Calculations on the reaction O-H* + O-Ta(NMe2)4* → (O)2Ta(NMe2)3* + HNMe2 (later ligand exchange; following O-H* + Ta(NMe2)5 → O-Ta(NMe2)4* + HNMe2; the grafted Ta is bonded to two O of the surface) on hydroxylated monoclinic ZrO2(001), with 7.5 bridging OH per nm² (calculated in a cell of 1.07 square nanometers) with r2SCAN+rVV10 (remark: charges from the smooth valence density) yield a net charge on the reacting Zr atom from Bader analysis of the transition state of 2.66 e, a net charge on the reacting O atom from Bader analysis of the transition state of -1.35 e, a net charge on the reacting H atom from Bader analysis of the transition state of 0.62 e, a net charge on the reacting Ta atom from Bader analysis of the transition state of 2.73 e and a net charge on the reacting N atom from Bader analysis of the transition state of -1.26 e.